First-principles data

At the r²SCAN+rVV10 shifted to the HSE06 gap level, In2Te2S [Imm2] shows a zero-frequency electronic refractive index of 2.80, an electronic dielectric constant of 7.85, a real part of the complex refractive index at 589 nm of 3.30, a long-wavelength Δn of 0.146, a 589 nm birefringence of 0.144 and a threshold energy for direct absorption of 1 per micrometer of 1.88 eV.